We ran HSE06+D3(BJ) on neutral nitrogen at an interstitial site in Ta3MoS6Se2 (space group Imm2) (pure-element reservoirs, 24-atom supercell) (remark: doubtful: it includes the strain energy of another functional's geometry) and found that its defect formation energy is 1.3 eV. When a neutral vacancy on the oxygen sublattice (next to 2 Ge and 1 Sc) in Sc4GeO8 (space group C2/m) (pure-element reservoirs, 26-atom supercell) is calculated with DFT-PBEsol, the defect formation energy is 4.4 eV. When a neutral vacancy on the tantalum sublattice in a sheet of TaOI2 (pure-element reservoirs, 32-atom supercell) is calculated with DFT-HSE06 (remark: doubtful: it includes the strain energy of another functional's geometry), the defect formation energy is 6.4 eV. When a neutral vacancy on the barium sublattice (site 1 of 2) in Ba3Ti2PbO9 (space group Amm2) (pure-element reservoirs, 30-atom supercell) is calculated with MACE-MPA-0 (machine-learned potential), the defect formation energy is 8.4 eV.